Task: estimate the HSE06 result for monoclinic Ga4Al4As6BiSb (Pm) (remark: doubtful: it includes the strain energy of another functional's geometry).
Answer: energy of mixing from Ga2Al2As3Sb and Ga2Al2As3Bi in the R3m structure 3.000 meV/atom